Simulation summary

SevenNet-0 (machine-learned potential) predicts that Ag substituting for Co (12-fold site) in Co2Al5 [P63/mmc] (1 in 8) has a ΔE_sub of 1.61 eV.
GGA-PBEsol predicts that Hf4FePt intermetallic [P4/mcc] has a calculated E_gap of 0.00 eV.
r2SCAN meta-GGA gives the (100) surface of Zn5S3Se2 [Imm2] (5.8 Å film) a valence band maximum below the vacuum level of 6.11 eV.
r²SCAN+SOC gives a (1 0 0) slab of RuRh2Pt intermetallic [I-4m2] (3.8 Å thick film) a WF of 5.27 eV.
HSE06 hybrid DFT predicts that a Vac_Al^{×} center (site 1 of 2) in indium aluminum nitride In3AlN4 [Pm] (32 atoms per supercell, pure elements as reference) has an E_f of 9.07 eV.
LAK predicts that InGaLu2O6 [C2/m] has a calculated E_gap of 3.87 eV.
r2SCAN meta-GGA gives an Au_Ca^{×} center in CaPtAuAl2 intermetallic [P4/nmm] (30-atom supercell) a mean density of states in a window of roughly ±0.4 eV centred on E_F of 0.438 states/eV per atom.
optB86b-vdW gives As substituting for Ni in Ni3Si [Pm-3m] (1 in 24) a mean density of states in a window of roughly ±0.4 eV centred on E_F of 0.575 states/eV per atom.